{"compound": "monoclinic LaTaO4", "space_group": "P21/c, No. 14", "system": "-0.5% strain applied along the [010] axis", "method": "r2SCAN", "maximum distance from O to its first-shell neighbors [Å]": 2.042, "⟨ε_⊥⟩ [%]": 0.192}
{"compound": "SnSi2O6", "space_group": "C222", "system": "-1.5% biaxial strain in the (100) plane", "method": "PBE", "maximum distance from O to its first-shell neighbors [Å]": 1.626, "strain perpendicular to the (100) plane [%]": 1.257}
{"compound": "WMoO6", "space_group": "P21", "system": "+2.4% biaxial strain in the (001) plane", "method": "PBEsol", "maximum distance from O to its first-shell neighbors [Å]": 2.059, "strain perpendicular to the (001) plane [%]": -3.030}
{"compound": "GeO2", "space_group": "C2221", "system": "-2% biaxial strain in the (001) plane", "method": "PBEsol", "maximum distance from O to its first-shell neighbors [Å]": 1.756, "strain perpendicular to the (001) plane [%]": 0.893}
{"compound": "Pb2ZrSnO6 (lead zirconium tin oxide)", "space_group": "Cm, No. 8", "system": "(001) in-plane biaxial strain of +2.4%", "method": "PBEsol", "maximum distance from O to its first-shell neighbors [Å]": 2.304, "strain perpendicular to the (001) plane [%]": -1.937}
{"compound": "TiGeSiO6", "space_group": "P2, No. 3", "system": "-3.6% strain applied along the [001] axis", "method": "r2SCAN", "maximum distance from O to its first-shell neighbors [Å]": 1.806, "⟨ε_⊥⟩ [%]": 1.291}
{"compound": "Sn3SiO8", "space_group": "Cmmm, No. 65", "system": "+3% strain applied along the [001] axis", "method": "PBE", "maximum distance from O to its first-shell neighbors [Å]": 2.091, "⟨ε_⊥⟩ [%]": -1.013}
{"compound": "monoclinic ZrO2", "system": "(001) in-plane biaxial strain of +2%", "method": "PBEsol", "maximum distance from O to its first-shell neighbors [Å]": 2.291, "strain perpendicular to the (001) plane [%]": -1.771}
{"compound": "SnGeSi2O8", "space_group": "P1", "system": "+1.5% uniaxial strain along [001]", "method": "r2SCAN", "maximum distance from O to its first-shell neighbors [Å]": 1.955}
{"compound": "La3Re2O10", "space_group": "C2/m", "system": "-1.5% biaxial strain in the (001) plane", "method": "PBE", "maximum distance from O to its first-shell neighbors [Å]": 2.053, "strain perpendicular to the (001) plane [%]": 2.043}
{"compound": "CdSnO3 (cadmium tin oxide)", "space_group": "C2/m, No. 12", "system": "(100) in-plane biaxial strain of +0.8%", "method": "PBEsol", "maximum distance from O to its first-shell neighbors [Å]": 2.285, "strain perpendicular to the (100) plane [%]": -0.579}
{"compound": "Sn5Ge3O8", "space_group": "Cm, No. 8", "system": "0.5 GPa", "method": "rev-vdW-DF2", "remark": "doubtful: the cell's symmetry or starting geometry may have kept it from a lower structure", "maximum distance from O to its first-shell neighbors [Å]": 2.431, "ΔV/V [%]": -2.046}
{"compound": "AlTaO4 (aluminum tantalum oxide)", "space_group": "C2/m, No. 12", "system": "(001) in-plane biaxial strain of -2.4%", "method": "PBEsol", "maximum distance from O to its first-shell neighbors [Å]": 2.149, "strain perpendicular to the (001) plane [%]": 1.494}
{"compound": "HfGe2TiO8", "space_group": "Pmm2, No. 25", "system": "+1% strain applied along the [010] axis", "method": "PBE+D3(BJ)", "maximum distance from O to its first-shell neighbors [Å]": 2.239, "⟨ε_⊥⟩ [%]": -0.213}
{"compound": "Pb2TiSnO6", "space_group": "Pmm2", "system": "-2.4% biaxial strain in the (001) plane", "method": "PBEsol", "remark": "doubtful", "maximum distance from O to its first-shell neighbors [Å]": 2.423}
{"compound": "HfZr2TiO8 (hafnium zirconium titanium oxide)", "space_group": "Cmm2, No. 35", "method": "r2SCAN", "maximum distance from O to its first-shell neighbors [Å]": 2.117}